Within r2SCAN+D3(BJ)-ATM, CdGePAs in C2 is found to have a calculated widest gap near the Fermi level of 0.752 eV and a calculated gap between filled and empty levels of 0.752 eV. Within HSE06, a neutral As monovacancy (V_{As}) (site 3 of 4) in Al5InP2As4 in Pm (calculated in a cell of 24 atoms) is found to have a calculated widest gap near the Fermi level of 0.571 eV and a calculated gap between filled and empty levels of 0.000 eV.